{"compound": "hexagonal Al3IrNb2 (10-10) surface", "space_group": "#194", "system": "slab thickness = 4.5 Å", "method": "PBEsol", "remark": "doubtful", "density of states within about 0.2 eV of the Fermi level [states/eV per atom]": 1.083}